Computed values

We ran LDA (SIESTA, on a learned potential's structure, single-ζ) on a Σ11(113) grain boundary in Cu with O in hole 1 and found that its specific grain boundary resistance is 1.687 fΩ m².
When a Σ27(115) grain boundary in Cu with Si in hole 1 is calculated with r2SCAN (CP2K, on a learned potential's structure), the specific grain boundary resistance is 0.3533 fΩ m².
We ran r2SCAN (our DFT code, on a learned potential's structure, mesh ang: 36, transmission mesh ang: 180) on a Σ3(111) grain boundary in Ir with Si for its roomy atom, in a 2-fold cell and found that its specific grain boundary resistance is 0.7946 fΩ m².
When the second variant of the (11-23) grain boundary in ruthenium with both its loosely packed atom and its tightly packed atom missing is calculated with r2SCAN (CP2K, on a learned potential's structure), the specific grain boundary resistance is 0.7588 fΩ m².
We ran r2SCAN (our DFT code, on a learned potential's structure) on the P-decorated Σ11(113) boundary in Rh (interstitial position 1) and found that its specific grain boundary resistance is 0.5742 fΩ m².
We ran r2SCAN (our DFT code, on a learned potential's structure) on a (10-12) grain boundary in Ru with C in hole 3 and C for its tight atom and found that its specific grain boundary resistance is 0.5296 fΩ m².
When Mo Σ5(100) twist GB (model 2, Mo vacancy at the tight site) is calculated with LDA (SIESTA, on a learned potential's structure, single-ζ), the specific grain boundary resistance is 0.8946 fΩ m².
When a Σ17(530) grain boundary in Cu (structure 2) with substitutional S at the large-volume site is calculated with LDA (CP2K, unrelaxed, minimal basis), the specific grain boundary resistance is 0.4695 fΩ m².
We ran r2SCAN (CP2K, on a learned potential's structure) on the S-doped Mo Σ3(112) GB (substitution at the compact site) and found that its specific grain boundary resistance is 1.395 fΩ m².
When a Σ5(210) grain boundary in Cu with C in hole 1 and C in hole 2, in a 2-fold cell is calculated with LDA (CP2K, on a learned potential's structure), the specific grain boundary resistance is 0.6734 fΩ m².
We ran r2SCAN (CP2K, on a learned potential's structure) on a (10-12) grain boundary in Ru with S for its roomy atom and found that its specific grain boundary resistance is 0.6978 fΩ m².
When the O-decorated Σ3(111) boundary in Mo (interstitial position 3, 2× supercell) is calculated with r2SCAN (our DFT code, on a learned potential's structure), the specific grain boundary resistance is 0.9653 fΩ m².
When a Σ17(410) grain boundary in W with B in hole 1 is calculated with r2SCAN (our DFT code, on a learned potential's structure, lead ang: 30, transmission mesh ang: 130), the specific grain boundary resistance is 1.056 fΩ m².
When the Mo Σ7(123) GB with interstitial C at site 1 is calculated with r2SCAN (CP2K, on a learned potential's structure), the specific grain boundary resistance is 0.849 fΩ m².
We ran LDA (CP2K, on a learned potential's structure) on the second atomic configuration of a Σ = 13 (510) boundary in iridium and found that its specific grain boundary resistance is 0.5137 fΩ m².
When a Σ13(510) grain boundary in W with B in hole 1 and Si for its roomy atom is calculated with LDA (SIESTA, unrelaxed, basis: double-ζ polarised, transmission mesh ang: 120), the specific grain boundary resistance is 1.056 fΩ m².